Simulation summary

## purple plague (Al2Au) [Fm-3m]
PBEsol results
density: 7.713 g/cm^3
mean NN distance: 2.598 Å
a: 6.001 Å
mean bond length between the Au site and its 8 nearest neighbours: 2.598 Å
expt.: density = 7.5 g/cm³ (C1), a = 6 Å (fluorite, 298 K)

## Ga1 In1 La2 O6 [P4/mmm, no. 123]
LDA results
density: 7.419 g/cm^3
mean NN distance: 2.099 Å
a: 3.983 Å
c-axis lattice parameter: 7.878 Å
mean bond length between the In site and its 6 nearest neighbours: 2.024 Å

## Ag1 Cu1 Mg1 [Imma, no. 74]
LDA results
density: 6.905 g/cm^3
mean NN distance: 2.631 Å
a: 4.890 Å
cell length b: 5.397 Å
c-axis lattice parameter: 7.134 Å
mean bond length between the Ag site and its 12 nearest neighbours: 2.778 Å

## Ta2Br [C2/m]
r²SCAN results
density: 12.61 g/cm^3
mean NN distance: 2.680 Å
a: 5.172 Å
cell length b: 3.427 Å
c-axis lattice parameter: 6.589 Å
β (conventional cell): 95.19 °

## La4 S3 Te3 [R3m, no. 160]
PBE+D3(BJ) results
density: 5.307 g/cm^3
mean NN distance: 3.008 Å
a: 4.411 Å
c-axis lattice parameter: 57.64 Å
mean bond length between the La site and its 6 nearest neighbours: 3.044 Å

## Ca4 O6 Zr1 [R-3c, no. 167]
PBEsol results
density: 3.885 g/cm^3
mean NN distance: 2.175 Å
a: 9.491 Å
c-axis lattice parameter: 11.42 Å
avg. 1NN shell distance (Ca site): 2.534 Å

## O4 Ta1 Ti1 [Cmmm, no. 65]
PBEsol results
density: 7.298 g/cm^3
mean NN distance: 1.997 Å
a: 6.619 Å
cell length b: 6.748 Å
c-axis lattice parameter: 2.984 Å
mean bond length between the Ti site and its 6 nearest neighbours: 1.995 Å

## I1 Ta2 [C2/m, no. 12]
r²SCAN results
density: 12.64 g/cm^3
mean NN distance: 2.731 Å
a: 5.487 Å
cell length b: 3.510 Å
c-axis lattice parameter: 6.706 Å
β (conventional cell): 96.21 °

## WReSeTe3 [Pm]
PBE+D3(BJ) results
density: 9.840 g/cm^3
mean NN distance: 2.664 Å
a: 6.128 Å
cell length b: 3.379 Å
c-axis lattice parameter: 13.58 Å
β (conventional cell): 93.06 °

## Zn4Te3Se [Pm-3m]
PBEsol results
density: 6.985 g/cm^3
mean NN distance: 2.780 Å
a: 5.561 Å
mean bond length between the Zn site and its 6 nearest neighbours: 2.780 Å

## C1 Ru4 Si3 [R3, no. 146]
PBEsol results
density: 8.416 g/cm^3
mean NN distance: 2.191 Å
a: 6.714 Å
c-axis lattice parameter: 7.589 Å
mean bond length between the C site and its 13 nearest neighbours: 2.673 Å

## C2 Co3 Hf1 [P6/mmm, no. 191]
PBE results
density: 10.73 g/cm^3
mean NN distance: 2.144 Å
a: 4.816 Å
c-axis lattice parameter: 2.922 Å
mean bond length between the C site and its 6 nearest neighbours: 2.017 Å

## Cd1 Mn1 Se2 [R3m, no. 160]
PBE results
remark: not the ground state
density: 4.869 g/cm^3
mean NN distance: 2.581 Å
a: 4.294 Å
c-axis lattice parameter: 20.85 Å
mean bond length between the Se site and its 4 nearest neighbours: 2.624 Å

## AlB2-type WB2
PBEsol results
density: 13.10 g/cm^3
mean NN distance: 1.960 Å
a: 3.011 Å
c-axis lattice parameter: 3.317 Å
mean bond length between the W site and its 12 nearest neighbours: 2.403 Å
expt.: a = 3.02, c = 3.05 Å (AlB2 type); WB2 (hexagonal): density = 12.75 g/cm³

## Cd1 O2 Zn1 [P1, no. 1]
PBEsol results
density: 6.266 g/cm^3
mean NN distance: 2.025 Å

## Al1 B4 P5 [Fmm2, no. 42]
PBE+D3(BJ) results
density: 2.184 g/cm^3
mean NN distance: 1.956 Å
a: 3.390 Å
cell length b: 34.43 Å
c-axis lattice parameter: 5.865 Å
mean bond length between the P site and its 3 nearest neighbours: 1.957 Å

## Ge1 O2 Sn1 [P2_1/m, no. 11]
rev-vdW-DF2 results
density: 5.057 g/cm^3
mean NN distance: 2.008 Å
a: 4.242 Å
cell length b: 3.201 Å
c-axis lattice parameter: 10.81 Å
β (conventional cell): 92.60 °

## Al1 Ga1 P2 [R3m, no. 160]
PBE results
density: 3.154 g/cm^3
mean NN distance: 2.383 Å

## Hf1 Mg2 O6 Ti1 [P4/mmm, no. 123]
PBEsol results
density: 5.071 g/cm^3
mean NN distance: 2.069 Å
a: 3.945 Å
c-axis lattice parameter: 7.806 Å
mean bond length between the Hf site and its 6 nearest neighbours: 1.996 Å

## Si2 Ti1 V1 [Cmmm, no. 65]
PBE results
density: 4.661 g/cm^3
mean NN distance: 2.522 Å
a: 3.473 Å
cell length b: 4.263 Å
c-axis lattice parameter: 7.459 Å
mean bond length between the V site and its 12 nearest neighbours: 2.677 Å

## KBiTi2O6 [P4/mmm]
PBE results
density: 6.023 g/cm^3
mean NN distance: 2.112 Å
a: 3.938 Å
c-axis lattice parameter: 7.819 Å
mean bond length between the Bi site and its 12 nearest neighbours: 2.703 Å
expt.: K0.5Bi0.5TiO3 (alloy, tetragonal, P4mm): density = 5.77 g/cm³ (ceramic, 298 K, X-ray density, powder XRD Rietveld)

## In1 N3 Sc1 Y1 [C2/m, no. 12], C2/m-ordered, unlike-pair fraction 71%
r²SCAN results
density: 6.187 g/cm^3
mean NN distance: 2.293 Å
a: 10.44 Å
cell length b: 4.723 Å
c-axis lattice parameter: 6.680 Å
β (conventional cell): 108.6 °

## Nb1 O2 [I4_1/amd, no. 141]
PBEsol results
density: 5.943 g/cm^3
mean NN distance: 2.001 Å
a: 4.002 Å
c-axis lattice parameter: 8.715 Å
mean bond length between the Nb site and its 6 nearest neighbours: 2.047 Å
expt.: Nb1 O2 (I41/a): density = 5.9 g/cm³ (X-ray)

## F6 K1 Na1 V1 [F-43m, no. 216], under biaxial strain of +2% in the (001) plane
PBEsol results
density: 2.626 g/cm^3
mean NN distance: 2.017 Å
shortest Na–neighbor distance in the first coordination shell: 2.232 Å
distance from sodium to the furthest atom in its first coordination sphere: 2.334 Å
strain component in the direction normal to (001): -0.776 %